Calculated properties

| Crystal | System | Theory | Remark | Eb (positive if bound) vs. interstitial H 5.0 Å into amorphous SiO2, EF at mid-gap of amorphous InGaZnO4 [eV] | Eb(H) referenced to H interstitial 5.0 Å inside a-SiO2, bound > 0, EF = EC of a-InGaZnO4 [eV] |
|---|---|---|---|---|---|
| near-interface C_O with added H in a-SiO2/a-InGaZnO4 (model 2) | at a depth of 1.7 Å in amorphous SiO2 from interface 1 | r2SCAN meta-GGA | one site in one model; not checked against measurements | 0.94 | 1.88 |